First-principles data

According to LDA, orthorhombic Au2 Cs1 Ge8 Rb5 in Pmm2 has a Rb3AuGe4–Cs3AuGe4 mixing energy (Pmmn endmembers as reference) of -0.609 meV/atom.